Simulation summary

When hexagonal C1 Na6 S1 (P-6m2) is calculated with PET-OMat-S (machine-learned potential), the average volume per atom is 21.9 Å^3/atom.
When trigonal Hg1 Mg5 S6 (P3m1) is calculated with LDA, the average volume per atom is 22.8 Å^3/atom.
We ran PBE on monoclinic Pb3 S2 Se1 (Cm) and found that its average volume per atom is 28.2 Å^3/atom.
When TiSi3O8 (P2/m) is calculated with r²SCAN, the average volume per atom is 8.4 Å^3/atom.
When Ag2CuSn (Pmm2) (+1% biaxial strain in the (010) plane) is calculated with PBE+D3, the average volume per atom is 17.6 Å^3/atom.
When tetragonal Sc1 Sn1 Y1 (I4/mmm) is calculated with PET-OMat-S (machine-learned potential), the average volume per atom is 26.7 Å^3/atom.
When monoclinic Ge1 O4 Si1 (P2_1/c) (-1% uniaxial deformation along [100]) is calculated with PET-OMAD-S (machine-learned potential), the average volume per atom is 8.6 Å^3/atom.
When cubic Br6 Cs2 In1 Tl1 (Fm-3m) (pressurized to 1.5 GPa) is calculated with PBEsol, the average volume per atom is 35.4 Å^3/atom.
When monoclinic Al5 As6 Ga2 In1 Sb2 (Pm) (-1% uniaxial deformation along [010]) is calculated with PBEsol, the average volume per atom is 24.8 Å^3/atom.
We ran PBE on orthorhombic Ag1 Ce2 Co1 In1 (Pmc2_1) and found that its average volume per atom is 22.8 Å^3/atom.
When rhombohedral Lu4 O12 Ti3 (R-3) is calculated with MACE-MPA-0 (machine-learned potential), the average volume per atom is 11.3 Å^3/atom.
We ran r²SCAN on tetragonal Br1 Cu1 Mg1 P1 (P4/mmm) and found that its average volume per atom is 18.4 Å^3/atom.